DFT results

[LDA] MgCd5Te6 (R3), neutral Cd-site vacancy (VCd) (site 3 of 3), vs. pure elements, 24 atoms/cell (remark: doubtful: it includes the strain energy of another functional's geometry): defect formation energy = 2.88 eV
[PBEsol] Cr2Mn (P-3m1), (11-20)-oriented surface, 9.8 Å thin film: work function = 5.00 eV
[BEEF-vdW] Zr3C2O (C2/m), (0 1 0)-oriented surface, 4.9 Å thin film (remark: doubtful: it includes the strain energy of another functional's geometry): surface energy = 2.36 J/m²
[PET-OMat-S (machine-learned potential)] Nb2Ru6B (Fm-3m) (remark: without LO-TO splitting): top optical phonon = 650 cm⁻¹
[HSE06] Ti3Mo2Zn, thin film exposing the (101) face, approx. thickness: 9 Å, orientation: {310} (parent cubic basis), substitution: Nb for outermost Ti: density of states within about 0.2 eV of the Fermi level = 0.725 states/eV per atom
[PBEsol] Rb3NbS2Te2 (Fmm2): shear modulus (Hill average) = 5.34 GPa, Young's modulus (Hill average) = 14.16 GPa, highest zone-centre vibration of the computed cell = 441.5 cm⁻¹, Poisson's ratio (Hill average) = 0.326, longitudinal speed of sound in a polycrystal = 2.358 km/s, transverse speed of sound in a polycrystal = 1.199 km/s
[PBEsol] ZnAl3 (C2/m), Zn-site In (InZn), site fraction 1/9: substitution energy = 0.45 eV
[r²SCAN+rVV10] ZrTa2MoS8 (Pmm2): volume = 20.0 Å³ per atom
[HSE06] K2FeGeTe4 (I-42m), Fe-site Cu (CuFe), site fraction 1/4 (remark: doubtful): computed widest gap near the Fermi level = 0.640 eV, computed gap between filled and empty levels = 0.640 eV
[r²SCAN+rVV10] IrCo7Si8 (R3): density of states within about 0.4 eV of the Fermi level = 0.408 states/eV per atom
[PBEsol] Cd5Sn3Se8 (R-3m), neutral Sn-on-Cd antisite defect (SnCd) (site 2 of 3), vs. pure elements, 32 atoms/cell: defect formation energy = 0.15 eV
[r2SCAN] beta-AgAlO2: computed smallest direct gap = 1.493 eV
[MS0] Fe7Co (I4/mmm), (1 0 0)-oriented surface, 9.9 Å thin film (remark: doubtful): spin polarisation near the Fermi level = -42.57 %
[r2SCAN] Ta5Si3 (Fmmm): density of states within about 0.4 eV of the Fermi level = 0.336 states/eV per atom
[PBEsol] V2Ni3 (Cmcm), (0 0 1)-oriented surface, 8.2 Å thin film: mean distance to the nearest neighbour = 2.389 Å, distance between the film's outermost nuclei = 6.014 Å, shortest distance between two atoms = 2.374 Å
[LDA] Mg2La2Sb2N (I4/mmm), (1 0 0)-oriented surface, 9.1 Å thin film (remark: doubtful: it includes the strain energy of another functional's geometry): surface energy = 1.12 J/m²